DFT results

At the PBEsol level, WC-type HfS (under biaxial strain of -1.2% in the (11$\bar{2}$0) plane) shows a density of states within about 0.2 eV of the Fermi level of 0.070 states/eV per atom, an energy relative to the unstrained cell of 4.337 meV/atom and a mean in-plane stress, positive in tension of -3.599 GPa.
According to r2SCAN, MgNbAl$_4$ (space group F$\bar{4}$3m) has a density of states within about 0.2 eV of the Fermi level of 0.686 states/eV per atom, a shear modulus (Hill average) of 76.67 GPa, a Young's modulus (Hill average) of 186.8 GPa, an elastic constant C11 of 230.2 GPa, an elastic constant C12 of 50.37 GPa and an elastic constant C44 of 68.91 GPa.
According to r2SCAN, IrCuIn$_4$ (space group P4/mmm) has a density of states within about 0.2 eV of the Fermi level of 0.459 states/eV per atom, a Drude plasma energy (mean over directions) of 6.826 eV, a Drude plasma energy (in the basal plane) of 6.996 eV, a Drude plasma energy (along c) of 6.471 eV, a resistivity times mean free path, ρλ (mean over directions) of 10.21 10⁻¹⁶ Ω m² and a resistivity times mean free path, ρλ (in the basal plane) of 9.789 10⁻¹⁶ Ω m².
At the HSE06 level, Hf$_2$NiSi$_2$ (space group Immm) (constrained to the Hf$_2$PdSi$_2$ lattice) shows a density of states within about 0.2 eV of the Fermi level of 0.508 states/eV per atom.